Calculated properties

solid Co(C17H23)2 (C17H23 has SMILES CC(C)(C)c1c[c-](C(C)(C)C)c2ccccc12), P21/c molecular crystal with 4 formula units in the primitive unit cell
functional: PBE0-D4//rev-vdW-DF2
remark: the same calculation in rev-vdW-DF2 missed its lab check on differences between like compounds
ΔE_sub (static, no vibrations): 131.6 kJ mol⁻¹
subl. enthalpy (298 K, ΔE_static − 2RT approximation): 126.6 kJ mol⁻¹
D4 vdW part of the vibrationless sublimation energy: 158.6 kJ mol⁻¹

solid Sn(C12H20P)2 (C12H20P has SMILES CC(C)(C)c1ccc(C(C)(C)C)[p-]1), P21/c molecular crystal, primitive cell of 8 formula units, disorder represented by an ordered model
functional: r2SCAN-D4//rev-vdW-DF2
remark: the same calculation in rev-vdW-DF2 missed its lab check on differences between like compounds
ΔE_sub (static, no vibrations): 119.4 kJ mol⁻¹
subl. enthalpy (298 K, ΔE_static − 2RT approximation): 114.4 kJ mol⁻¹
D4 vdW part of the vibrationless sublimation energy: 92.4 kJ mol⁻¹

solid Lu(C5Me5)2(allyl), I4̄ molecular crystal with 4 formula units in the primitive unit cell
functional: r2SCAN-D4//rev-vdW-DF2
remark: the same calculation in rev-vdW-DF2 missed its lab check on differences between like compounds
ΔE_sub (static, no vibrations): 113.1 kJ mol⁻¹
subl. enthalpy (298 K, ΔE_static − 2RT approximation): 108.1 kJ mol⁻¹
D4 vdW part of the vibrationless sublimation energy: 75.7 kJ mol⁻¹

sublimation Al2(C17H32N3)2(OMe)2(Me)2(s) → Al2(C17H32N3)2(OMe)2(Me)2(g) (C17H32N3 has SMILES CCN(CC)C(=NC1CCCCC1)[N-]C1CCCCC1), C2/c molecular crystal with 2 formula units in the primitive unit cell
functional: r2SCAN-D4//rev-vdW-DF2
remark: the same calculation in rev-vdW-DF2 missed its lab check on differences between like compounds
ΔE_sub (static, no vibrations): 183.1 kJ mol⁻¹
ΔH_sub(298 K): 183.1 kJ mol⁻¹
D4 vdW part of the vibrationless sublimation energy: 135.7 kJ mol⁻¹

solid Fe(C5H4tBu)(P5), molecular crystal, space group Pnma, 12 formula units per primitive cell
functional: rev-vdW-DF2
remark: this method missed its lab check on differences between like compounds; this functional's sublimation energies depend on the pseudopotentials
ΔE_sub (static, no vibrations): 117.5 kJ mol⁻¹
subl. enthalpy (298 K, ΔE_static − 2RT approximation): 112.6 kJ mol⁻¹
energy required to separate the crystal into isolated molecules frozen at their crystal geometry: 118.4 kJ mol⁻¹
monomer relaxation energy E(optimized) − E(crystal geometry): -0.8 kJ mol⁻¹

sublimation 1/3 Zn3(C5H12N3)3(Et)3(s) → ZnC7H17N3(g) (C5H12N3 has SMILES CN(C)C(=[N-])N(C)C), P1̄ molecular crystal with 2 formula units in the primitive unit cell
functional: r2SCAN+rVV10//rev-vdW-DF2
remark: the same calculation in rev-vdW-DF2 missed its lab check on differences between like compounds
ΔE_sub (static, no vibrations): 165.5 kJ mol⁻¹
subl. enthalpy (298 K, ΔE_static − 2RT approximation): 160.6 kJ mol⁻¹

solid Yb(C12H26N5)(C5H5)2 (C12H26N5 has SMILES CC(C)N=C(N=C(N(C)C)N(C)C)[N-]C(C)C), P1̄ molecular crystal with 2 formula units in the primitive unit cell
functional: PBE0-D4//rev-vdW-DF2
remark: the same calculation in rev-vdW-DF2 missed its lab check on differences between like compounds
ΔE_sub (static, no vibrations): 122.1 kJ mol⁻¹
subl. enthalpy (298 K, ΔE_static − 2RT approximation): 117.1 kJ mol⁻¹
D4 vdW part of the vibrationless sublimation energy: 142.6 kJ mol⁻¹

solid Sn(S2CNEt2)4, molecular crystal, space group C2/c, 2 formula units per primitive cell
functional: rev-vdW-DF2
remark: this method missed its lab check on differences between like compounds; this functional's sublimation energies depend on the pseudopotentials
ΔE_sub (static, no vibrations): 257.1 kJ mol⁻¹
ΔH_sub(298 K): 253.0 kJ mol⁻¹
energy required to separate the crystal into isolated molecules frozen at their crystal geometry: 274.0 kJ mol⁻¹
monomer relaxation energy E(optimized) − E(crystal geometry): -16.8 kJ mol⁻¹